First-principles data

According to SevenNet-0 (machine-learned potential), SrPbRu2O6 [I-42m, #121] (remark: doubtful: the cell and its end members may not have kept one structure) has an enthalpy of mixing ΔH_mix from the I4/mcm end members SrRuO3 and PbRuO3 of -0.043 meV/atom.